LAK with a full core hole on r2SCAN geometries gives an O atom (neighbours Ga at 1.89 Å (which has 4 O), Zn at 1.95 Å (4 O), In at 2.30 Å (6 O), In at 2.50 Å (5 O); 3.98 Å from the defect) at an O vacancy (charge +2; the missing O was bonded to 3 In and 1 Zn; nearest metals In at 2.1 Å, Zn at 2.2 Å, In at 2.4 Å, In at 2.9 Å and Ga at 3.0 Å) in amorphous InGaZnO₄ (a-InGaZnO₄) (remark: such values missed their lab check; a learned potential made the glass) a change in oxygen K-edge X-ray absorption onset energy from that of the same atom without the defect of -0.73 eV and a shift in the center of gravity of the O K-edge absorption relative to the same atom without the defect of -0.37 eV.

LDA predicts that Sc-doped wurtzite GaN with Sc on 41.7% of cation sites, confined to alternate (0001) planes (free of stress, Ga₂₈Sc₂₀N₄₈ per cell, coherent 180° polarization switching through the hexagonal layered form) (remark: the same calculation in r2SCAN+rVV10 missed its lab check; real films switch at far lower fields) has an intrinsic coercive field for forward switching, from the steepest slope of the energy path of 16.5 MV/cm and an Ec,int from the path's maximum slope, backward direction of 16.5 MV/cm.

ωB97M-V//ωB97X-D3(BJ) predicts that gaseous ReO2Cl2 (name: dichlorodioxorhenium) has a Re 5d character of the orbital vacated on vertical ionization of 52 %, a Cl 3p character of the orbital vacated on vertical ionization of 28 %, an O 2p character of the orbital vacated on vertical ionization of 16 % and an rms radius of the orbital vacated by ionization without geometry relaxation of 1.7 Å.

rev-vdW-DF2 on r2SCAN+rVV10 geometries predicts that single Cu atom on free-standing monolayer 1H-WS₂ with a V_WS3 vacancy complex (one W and three neighbouring S, cut from the upper face) (remark: not checked against measurements; leaving the opening costs more) has an Ea for penetration of the sheet from above, from the landing site of 0.03 eV and a bottom-to-top penetration barrier (Eb) from the as-landed adsorbed state of 0.00 eV.